Computed values

a free-standing (111) film of 10 cation layers cut from polar orthorhombic (Pca21) ZrO2, polar axis c, bare by PBEsol on r2SCAN+rVV10 geometries (remark: not checked against measurements; it may have no barrier to the lower form; only metastable) → difference in vacuum energy level, positively poled face minus negatively poled face -2.98 eV